compound  space group  case  theory  remark  ionization potential [eV]
Al$_{3}$YO$_{6}$  -  (100)-oriented slab, ~10 Å thick, indexed on the ordered crystal's axes  DFT (PBEsol)  -  5.1
In$_{4}$P$_{3}$As  -  (11$\bar{2}$0)-oriented slab, parent-cubic {110} orientation, with a thickness of about 10 Å  PBEsol+D3(BJ)  -  5.1
CaFAt  P4/nmm  sheet, 2 layers  HSE06+D3  -  6.3
PtZrHfSe$_{6}$  Cm  two-dimensional crystal, 2L  HSE12+SOC  -  5.8
PbBaCl$_{4}$(101)  P4/mmm  12.2-Å-thick slab  DFT (r2SCAN)  -  7.3
In4GaAs4Sb  Cm  (010) surface, 8.6 Å film  HISS  -  5.4
CuHfNS  R-3m  (11-20) surface, 9.0 Å film  r2SCAN+D3(BJ)-ATM  -  5.2
Sn3TeSeS4  -  2D sheet  TPSS  doubtful  6.1
PdSrF$_{6}$(11$\bar{2}$0)  R$\bar{3}$m  14.5-Å-thick slab  DFT (r2SCAN)  -  8.9
AlIn$_{2}$PAs$_{2}$(100)  I$\bar{4}$m2  8.3-Å-thick slab  hybrid DFT (HSE06)  -  5.6
ZnCd$_{4}$S$_{4}$Te(100)  I$\bar{4}$m2  8.3-Å-thick slab  DFT (LDA)  -  5.3
MoWSSe$_{3}$  Pm  two-dimensional crystal, 2L  DFT (LDA)  doubtful  5.6
AlB5N6  C2  (100) surface, 7.9 Å film  DFT (r2SCAN)  -  7.0
SnAlO$_{3}$(10$\bar{1}$0)  P$\bar{3}$1m  8.6-Å-thick slab  DFT (LDA)  -  7.3
HgCdS$_{2}$(100)  P$\bar{4}$m2  18.6-Å-thick slab  HISS  -  6.6
magnesium germanium nitride(110)  I$\bar{4}$2d  8.3-Å-thick slab  DFT (r2SCAN)  -  5.5
GaIn$_{2}$BiS$_{6}$(010)  P2$_{1}$/m  7.6-Å-thick slab  DFT (LDA)  -  6.2
AlInSrGe$_{2}$(11$\bar{2}$0)  P3m1  4.4-Å-thick slab  optB88-vdW  -  4.2
Sr2ZnO3  C2/c  (001) surface, 17.7 Å film  DFT (PBEsol)  -  4.5
Sr2Sn  -  (001) film, about 10 Å thick  HISS  -  2.7
BaLi$_{4}$As$_{2}$(10$\bar{1}$1)  R$\bar{3}$m  11.4-Å-thick slab  HISS  -  3.5
Sn$_{3}$S$_{5}$Se  P31m  two-dimensional crystal, 2L  HISS  doubtful  7.4
MgCu2SiSe4  I-42m  (100) surface, 11.3 Å film  hybrid DFT (HSE06)  -  6.4
barium zincate(100)  Pna2$_{1}$  15.8-Å-thick slab  HISS  -  4.1
In$_{6}$TeS$_{2}$Se$_{3}$  Cm  two-dimensional crystal, 2L  SG4  doubtful  5.4
MoHfO$_{4}$(110)  I4$_{1}$/amd  3.5-Å-thick slab  HISS  -  5.3
SnAuSb$_{2}$(110)  I$\bar{4}$2d  9.0-Å-thick slab  TASK  -  4.5
VMoTaO6  P-421m  (101) surface, 8.3 Å film  HSE12  -  5.5
yttrium orthoaluminate  -  (010)-oriented slab, ~11 Å thick, indexed on the ordered crystal's axes, outermost O replaced by S  hybrid DFT (HSE06)  -  7.0
Ag$_{2}$TeI$_{4}$(100)  I4/m  16.0-Å-thick slab  DFT (LDA)  -  6.2
Li2PdBr6  P-31m  sheet, 1 layer  DFT (LDA)  -  7.1
yttrium fluoride(0001)  P$\bar{3}$c1  10.4-Å-thick slab  AM05  -  8.6